DFT (r2SCAN) predicts that Li4P3 (Pnma) has a σ_abs/V for a small spherical nanoparticle in water at λ = 400–700 nm of 8.5 μm²/μm³ and a σ_abs/V for a small spherical nanoparticle in water at λ = 700–1350 nm of 11 μm²/μm³.
DFT (r2SCAN) predicts that Fe4Pd5Ag (No. 123) has a σ_abs/V for a small spherical nanoparticle in water at λ = 400–700 nm of 16 μm²/μm³ and a σ_abs/V for a small spherical nanoparticle in water at λ = 700–1350 nm of 5.1 μm²/μm³.
DFT (r2SCAN) gives Ba2Au6AlBi (No. 166) a σ_abs/V for a small spherical nanoparticle in water at λ = 400–700 nm of 21 μm²/μm³ and a σ_abs/V for a small spherical nanoparticle in water at λ = 700–1350 nm of 5.5 μm²/μm³.
DFT (r2SCAN) predicts that ZrNiBN (No. 129) has a σ_abs/V for a small spherical nanoparticle in water at λ = 400–700 nm of 18 μm²/μm³ and a σ_abs/V for a small spherical nanoparticle in water at λ = 700–1350 nm of 6.6 μm²/μm³.